Task: estimate the DFT-r2SCAN result for a substitutional W impurity at the Sn site in tetragonal Ru-Sn compound RuSn2 [I4/mcm] (1 in every 16 substituted).
Answer: electronic density of states near the Fermi level (within about 0.4 eV) 0.548 states/eV per atom

Q: What does MS-B86bl give for trigonal Ca2Pd9Sb4 (calcium palladium antimonide) [P-3m1]?
A: The electronic density of states near the Fermi level (within about 0.4 eV) is 0.477 states/eV per atom.

Task: estimate the HISS result for a substitutional Pb impurity at the In site in orthorhombic Au-In-Bi compound Au4InBi [Cmcm] (25% Pb substitution) (remark: doubtful).
Answer: electronic density of states near the Fermi level (within about 0.4 eV) 0.259 states/eV per atom

Q: What does DFT-r2SCAN give for a substitutional Rh impurity at the Co site in cubic Co2FeSi (cobalt iron silicide) [Fm-3m] (1 in every 16 substituted)?
A: The electronic density of states near the Fermi level (within about 0.4 eV) is 0.412 states/eV per atom, the spin polarisation of the electronic states near the Fermi level is -31.30 %, the total spin magnetic moment of the cell is 47.5 μ_B and the largest local magnetic moment (spin contribution) is 3.122 μ_B.

Q: What does HSE12 give for the neutral Sn vacancy (site 1 of 3) in trigonal Au-Cu-Sn compound AuCu2Sn3 [P-3m1] (36 atoms per supercell)?
A: The electronic density of states near the Fermi level (within about 0.4 eV) is 0.287 states/eV per atom.

Q: What does DFT-PBEsol give for rutile VO2?
A: The electronic density of states near the Fermi level (within about 0.4 eV) is 0.541 states/eV per atom, the spin polarisation of the electronic states near the Fermi level is 69.66 % and the largest local magnetic moment (spin contribution) is 0.862 μ_B.

Task: estimate the DFT-r2SCAN result for a substitutional Hf impurity at the Ti site in tetragonal Ti-Rh-Cu compound TiRhCu2 [I4/mmm] (1 in every 9 substituted).
Answer: electronic density of states near the Fermi level (within about 0.4 eV) 0.384 states/eV per atom

Task: estimate the TASK result for a substitutional Ca impurity at the Ta site in 2H-TaSe2 (1 in every 8 substituted).
Answer: electronic density of states near the Fermi level (within about 0.4 eV) 0.475 states/eV per atom

Q: What does GFN1-xTB (tight binding) give for neutral antisite Si on the Nb sublattice in rhombohedral NbSi4C5 [R3m] (40 atoms per supercell)?
A: The electronic density of states near the Fermi level (within about 0.4 eV) is 0.262 states/eV per atom.

Q: What does rVV10 give for a substitutional As impurity at the Se site (site 7 of 8) in triclinic Ta2WMoSe8 (tantalum tungsten molybdenum selenide) [P1] (1 in every 16 substituted)?
A: The electronic density of states near the Fermi level (within about 0.4 eV) is 0.576 states/eV per atom.

Task: estimate the r2SCAN+D3(BJ)-ATM result for trigonal MoP (molybdenum phosphide) [P3m1].
Answer: electronic density of states near the Fermi level (within about 0.4 eV) 0.386 states/eV per atom

Q: What does DFT-HSE06 give for a substitutional Co impurity at the Cr site in cubic Ti-Cr compound TiCr2 [Fd-3m] (25% Co substitution)?
A: The electronic density of states near the Fermi level (within about 0.4 eV) is 0.696 states/eV per atom.